First-principles data

Within HSE, K2TaNbO6 (P4/mmm) is found to have a calculated largest E$_{g}$ near the Fermi energy of 2.898 eV and a calculated energy of the lowest unoccupied state relative to the highest occupied state of 2.898 eV. In experiments on KTa0.5Nb0.5O3 (alloy), the band gap is 3.6 eV.